We ran r²SCAN on monoclinic Ca3UO6 (calcium uranium oxide) (P21/c) and found that its largest ωLO among the polar modes is 700 1/cm. We ran r²SCAN on zinc-blende BeSe (F-43m) and found that its largest ωLO among the polar modes is 574 1/cm. When rhombohedral Ba6AsP3 (R3) is calculated with r2SCAN and r2SCAN+rVV10, the largest ωLO among the polar modes is 243 1/cm. When SrGe(PO4)2 (C2/m) is calculated with r²SCAN, the largest ωLO among the polar modes is 1228 1/cm. We ran r2SCAN+U and HSE06 on monoclinic In3MoO7 (indium molybdenum oxide) (P21) and found that its largest ωLO among the polar modes is 907 1/cm. When monoclinic Ba3Al10TiO20 (barium aluminum titanium oxide) (C2/m) is calculated with r²SCAN, the largest ωLO among the polar modes is 986 1/cm. When LaGaOS2 (Pbcm) is calculated with r²SCAN, the largest ωLO among the polar modes is 703 1/cm. We ran r²SCAN on tetragonal Zr3Pd4Bi2Sb2 (zirconium palladium bismuth antimonide) (I-42m) and found that its largest ωLO among the polar modes is 213 1/cm. When monoclinic Ti2La2O5Se2 (C2/m) is calculated with r²SCAN, the largest ωLO among the polar modes is 1014 1/cm. When monoclinic CaMgF4 (calcium magnesium fluoride) (C2/c) is calculated with r²SCAN, the largest ωLO among the polar modes is 584 1/cm. We ran r2SCAN and r2SCAN+rVV10 on rhombohedral Ba2NCl (R-3m) and found that its largest ωLO among the polar modes is 421 1/cm. When HfGeSe3 (Pnma) is calculated with r2SCAN and r2SCAN+rVV10, the largest ωLO among the polar modes is 242 1/cm. We ran r²SCAN on BaC2O2N2 (R-3c) and found that its largest ωLO among the polar modes is 1568 1/cm. When hexagonal Zn2Co3O8 (zinc cobalt oxide) (P63mc) is calculated with r2SCAN+U and HSE06, the largest ωLO among the polar modes is 744 1/cm. When orthorhombic Na2Si2S5 (Cmcm) is calculated with r²SCAN, the largest ωLO among the polar modes is 619 1/cm. We ran r2SCAN+U+rVV10 and PBEsol+U on monoclinic CsTiI3 (cesium titanium iodide) (C2/c) and found that its largest ωLO among the polar modes is 213 1/cm. When tetragonal CaYMo2O8 (calcium yttrium molybdenum oxide) (I-4) is calculated with r2SCAN+U and HSE06, the largest ωLO among the polar modes is 887 1/cm. We ran r²SCAN on SrBiCuS3 (Pnma) and found that its largest ωLO among the polar modes is 299 1/cm. We ran r2SCAN+U and HSE06 on ZrWO4 (I41/amd) and found that its largest ωLO among the polar modes is 650 1/cm. When orthorhombic SrGeSe2 (Pmc21) is calculated with r2SCAN and r2SCAN+rVV10, the largest ωLO among the polar modes is 265 1/cm. We ran r2SCAN+U and HSE06 on TiTaO4 (P21/c) and found that its largest ωLO among the polar modes is 821 1/cm. When SrO2 (C2/c) is calculated with r²SCAN, the largest ωLO among the polar modes is 411 1/cm. We ran r²SCAN on orthorhombic MgCd2S3 (magnesium cadmium sulfide) (Cmc21) and found that its largest ωLO among the polar modes is 378 1/cm. When colquiriite-type NiCaLiF6 is calculated with r2SCAN+U and PBEsol+U, the largest ωLO among the polar modes is 587 1/cm.